PBEsol on HSE06 geometries predicts that S incorporated on the C sublattice complexed with N incorporated on the C sublattice (SC–NC) in 4H-SiC (4H polytype, charge 0, spin 1/2, on the hexagonal site of C and the quasi-cubic site of C, about Cs symmetry, nucleus: Si with 4 C at 1.88 to 1.90 Å, 2.75 Å from the atom with the most spin) (remark: probably depends on the cell's size; rough, as it's sensitive to the k-mesh; the isotropic part lacks core polarization) has an isotropic ²⁹Si hyperfine coupling a of -30.2 MHz and an axial ²⁹Si hyperfine coupling b (A∥ = a + 2b) of -1.79 MHz.

HSE06 gives Rh at an interstitial site (Rh_i) in diamond cubic Si (Fd-3m, cubic) (charge +1, spin 1, about Td symmetry, nucleus: Si with 4 Si at 2.35 to 2.36 Å, 4.54 Å from the atom with the most spin, mean of 12 alike) (remark: the isotropic part lacks core polarization) an isotropic ²⁹Si hyperfine coupling a of -6.80 MHz and an axial ²⁹Si hyperfine coupling b (A∥ = a + 2b) of -1.48 MHz.

PBEsol on HSE06 geometries gives Rh at an interstitial site (Rh_i) in beta-Si3N4 (charge +2, spin 1/2, about Ci symmetry, nucleus: Si with 4 N at 1.70 to 1.78 Å, 2.81 Å from the atom with the most spin, mean of 2 alike) (remark: the isotropic part lacks core polarization) an isotropic ²⁹Si hyperfine coupling a of -0.03 MHz and an axial ²⁹Si hyperfine coupling b (A∥ = a + 2b) of -0.64 MHz.

r2SCAN on HSE06 geometries gives Sn on Si's site next to Zr on Si's site in α-quartz SiO2 (P3221) (charge +1, spin 1/2, about C1 symmetry, nucleus: Si with 4 O at 1.61 to 1.62 Å, 4.73 Å from the atom with the most spin) (remark: the isotropic part lacks core polarization) an isotropic ²⁹Si hyperfine coupling a of 0.81 MHz and an axial ²⁹Si hyperfine coupling b (A∥ = a + 2b) of -0.09 MHz.

PBEsol on HSE06 geometries gives Ni on Si's site in zinc-blende SiGe (F-43m) (an ordered alloy, charge -2, spin 1, about C3v symmetry, nucleus: Si with 4 Ge at 2.37 to 2.41 Å, 3.84 Å from the atom with the most spin, mean of 3 alike) (remark: not a gapped ground state in this method; the isotropic part lacks core polarization) an isotropic ²⁹Si hyperfine coupling a of -9.57 MHz and an axial ²⁹Si hyperfine coupling b (A∥ = a + 2b) of -1.67 MHz.

HSE06 gives an O interstitial complexed with Si incorporated on the Hf sublattice (O_i–Si_Hf) in HfO2 (Pca21, orthorhombic) (charge +1, spin 1/2, about C1 symmetry, nucleus: Si with 6 O at 1.72 to 1.89 Å, part of the defect, 1.81 Å from the atom with the most spin) (remark: the electron may be partly the host's own; the isotropic part lacks core polarization) an isotropic ²⁹Si hyperfine coupling a of 15.9 MHz and an axial ²⁹Si hyperfine coupling b (A∥ = a + 2b) of -0.81 MHz.

r2SCAN on HSE06 geometries predicts that an O monovacancy complexed with Si incorporated on the Zr sublattice (VO–SiZr) in monoclinic ZrO2 (charge +1, spin 1/2, on the O site with 3 Zr at a mean 2.09 Å, about C1 symmetry, nucleus: Si with 4 O at 1.66 to 1.70 Å, part of the defect, 3.36 Å from the atom with the most spin) (remark: this charge is never the stable one; the isotropic part lacks core polarization) has an isotropic ²⁹Si hyperfine coupling a of -5.41 MHz and an axial ²⁹Si hyperfine coupling b (A∥ = a + 2b) of -0.28 MHz.